Calculated properties

β-calcium orthosilicate, (101̄) surface plane / DFT (r2SCAN) / γ_surf 0.89 J/m²